Computed values

Task: estimate the PBEsol result for Au at the Hg position (Au_Hg) in cubic Pt3Hg (Pm-3m) (substituted fraction x = 1/8).
Answer: ΔE_sub 0.09 eV

Q: What does SevenNet-l3i5 (machine-learned potential) give for Sr substituting for Ba in BaRh2 (Fd-3m) (1 in 8)?
A: The ΔE_sub is -0.34 eV.

Task: estimate the PBEsol result for N at the O position (N_O) (site 1 of 3) in monoclinic Mg2Zn3O5 (C2/m) (substituted fraction x = 1/15) (remark: doubtful: it includes the strain energy of another functional's geometry).
Answer: ΔE_sub 4.64 eV

Task: estimate the r2SCAN result for Al at the Ge position (Al_Ge) in trigonal GeSi4C (P3m1) (substituted fraction x = 1/4).
Answer: ΔE_sub 0.09 eV

Q: What does r²SCAN+SOC give for Cl at the C position (Cl_C) (next to 6 Ta) in cubic Ta3TiC4 (Pm-3m) (substituted fraction x = 1/16) (remark: doubtful: it includes the strain energy of another functional's geometry)?
A: The ΔE_sub is 3.39 eV.

Q: What does rev-vdW-DF2 give for As at the Se position (As_Se) (next to 1 Pt and 2 Sn) in monoclinic SnPtSe4 (P2/m) (substituted fraction x = 1/16)?
A: The ΔE_sub is 0.86 eV.

Q: What does rVV10 give for P at the S position (P_S) in hexagonal WMoS2Te2 (P-6m2) (-1.6% biaxial strain in the (0001) plane (indexed on the ordered cell), 1 in 8)?
A: The ΔE_sub is 1.18 eV.

Task: estimate the MACE-MPA-0 (machine-learned potential) result for Al substituting for Sn in SnSi2O6 (C2) (1 in 4).
Answer: ΔE_sub -2.76 eV

Q: What does PBEsol give for Mo at the Fe position (Mo_Fe) in tetragonal LiFeP (P4/nmm) (substituted fraction x = 1/8) (remark: doubtful)?
A: The ΔE_sub is 1.21 eV.

Q: What does optB88-vdW give for P at the C position (P_C) in trigonal HfZr3CN3 (P3m1) (substituted fraction x = 1/4) (remark: doubtful: it includes the strain energy of another functional's geometry)?
A: The ΔE_sub is 1.23 eV.

Q: What does PBEsol give for P at the C position (P_C) in rhombohedral Ca2Si3C (R32) (substituted fraction x = 1/4) (remark: doubtful: it includes the strain energy of another functional's geometry)?
A: The ΔE_sub is -1.88 eV.

Q: What does r2SCAN give for Ba at the Y position (Ba_Y) in rhombohedral LaYAl2O6 (R32) (substituted fraction x = 1/4)?
A: The ΔE_sub is 4.48 eV.

Task: estimate the PBE result for Ge substituting for Al in Pt3Al (I4/mcm) (1 in 8).
Answer: ΔE_sub 1.48 eV

Q: What does MACE-MPA-0+D3(BJ) (machine-learned potential) give for Nb substituting for Mo in W2MoS6 (P1) (1 in 4)?
A: The ΔE_sub is -0.35 eV.

Task: estimate the LDA result for In at the Ge position (In_Ge) (site 3 of 4) in monoclinic Ge2SiN4 (Pm) (substituted fraction x = 1/12) (remark: doubtful: it includes the strain energy of another functional's geometry).
Answer: ΔE_sub 2.79 eV

Q: What does PET-MAD-S 1.6 (machine-learned potential) give for Sn substituting for Ge in antifluorite Mg2Ge (Fm-3m) (1 in 16)?
A: The ΔE_sub is 0.44 eV.